| Compound | Space group | System | Method | Mean distance to the nearest neighbour [Å] | Mean distance from the Br site to its 6 nearest neighbours [Å] |
|---|---|---|---|---|---|
| NaFeO6Br | P312, No. 149 | lattice parameters set to NaFeO6I values | DFT-HSE06 | 1.884 | 1.793 |